LaInH6 in R-3m by MACE-MPA-0 (machine-learned potential) -> volume 10.7 Å³ per atom
NaBi2NbSe6 in C2/m by SevenNet-l3i5 (machine-learned potential) -> volume 29.5 Å³ per atom
V3HfCN3 in P4/mmm by r²SCAN -> density 8.088 g/cm³, mean distance to the nearest neighbour 2.135 Å, lattice constant a 4.270 Å, lattice constant c 4.339 Å, mean distance from the V site to its 6 nearest neighbours 2.147 Å
MgMnCl6 in P312 by G0W0+BSE -> binding energy of the lowest direct exciton 1.096 eV, energy of the lowest bright exciton 2.131 eV
PtAgF6 in R-3, +3% uniaxial strain along [1-100], other dimensions held by LDA -> density of states within about 0.2 eV of the Fermi level 0.977 states/eV per atom
Pd2S3 in R-3m by LDA -> formation energy -0.36 eV per atom
rutile VO2, spins up-up-down-down by HSE06 -> magnetic moment 0.00 μB per atom
SrAg2IrF8 in P2/m, on the lattice of BaAg2IrF8 by r²SCAN -> mean distance to the nearest neighbour 2.152 Å, mean distance from the Sr site to its 8 nearest neighbours 2.605 Å
CdHgZn2Te2Se2 in P1, on the lattice of MgHgZn2Te2Se2 by HSE06 -> theoretical smallest direct gap 1.290 eV, hole mass (harmonic mean over directions) 0.209 m_e
HfTiZr2O2 in P1, at 6 GPa by r²SCAN+SOC -> density of states within about 0.4 eV of the Fermi level 0.315 states/eV per atom
NiCdF6 in R-3, -2% uniaxial strain along [0001] by MN12-SX -> theoretical smallest direct gap 4.365 eV
Co2Pt2Ni3 in C2/m by PET-OMat-S (machine-learned potential) -> lowest optical phonon at the zone centre (negative if imaginary) 97.98 cm⁻¹